Ta(110) on top of TiO2(001) (brookite structure) | r²SCAN+rVV10 (remark: this method failed a lab check: a work of adhesion's change between two substrates) | ideal work of separation: 2.59 J/m2 | min(W_sep, 2γ_metal): 2.59 J/m2 | contact angle: 95.4 °
orthorhombic LaOS(110)/hexagonal MoTe2(0001) | r²SCAN+rVV10 | ideal work of separation: 0.437 J/m2 | closest atomic contact across the interface: 3.21 Å | interfacial dipole: -0.551 eV
P63/mcm Hf5Al3N(0001) on Fm-3m Cu(100) | r²SCAN+rVV10 | ideal work of separation: 3.59 J/m2 | closest atomic contact across the interface: 1.90 Å | V_CPD: -1.47 eV
monolayer PtSSe stacked on monolayer ZrSSe | r²SCAN+rVV10 with HSE06 band edges (remark: this method failed a lab check: barrier for holes) | valence band offset E_v(ZrSSe) − E_v(PtSSe): -0.256 eV
P63mc GaN(11-20) on Cmc21 Ca3Ti2O7(100) | r²SCAN+rVV10 with HSE06 band edges | valence band offset E_v(GaN) − E_v(Ca3Ti2O7): 2.20 eV | conduction band offset E_c(GaN) − E_c(Ca3Ti2O7): 1.37 eV
rhombohedral KNO3(11-20) grown on cubic PbTe(100) | r²SCAN+rVV10 with HSE06 band edges | valence band offset E_v(KNO3) − E_v(PbTe): -3.25 eV | conduction band offset E_c(KNO3) − E_c(PbTe): 1.42 eV
I4/mmm In(101) on I4/mcm Ta2B(101) | r²SCAN+rVV10 | ideal work of separation: 2.85 J/m2 | closest atomic contact across the interface: 2.46 Å | V_CPD: 0.326 eV
P4/mbm Nb3Si2(110) on Imma Zn2SnO4(010) [spinel (110)] | r²SCAN+rVV10 with HSE06 band edges (remark: this method failed a lab check: a barrier's change between two metals on one substrate) | Schottky barrier to the conduction band: -0.380 eV | Schottky barrier to the valence band: 3.20 eV